Calculated properties

DFT (PBEsol) predicts that a 2D sheet of MoSTe has a calculated band gap of 1.4 eV.
optB88-vdW gives a (010) slab of Ge₅Si (Imm2) (H-capped slab of thickness 6.1 Å) an electron affinity of 3.6 eV.
DFT (PBEsol) gives a (101) slab of indium monotelluride (InTe) (I4/mcm) (film thickness 8.1 Å) an ionization energy of 4.3 eV.
RPBE gives a (111) slab of antifluorite lithium oxide (film thickness 5.3 Å) an ionization energy of 3.7 eV.